DFT results

When NiRuTaO6 (space group Cmmm) is calculated with HSE06, the cell volume per atom is 10.8 Å^3/atom.
When monoclinic Fe2Au5As3 (space group No. 4) is calculated with r2SCAN+rVV10, the cell volume per atom is 16.7 Å^3/atom.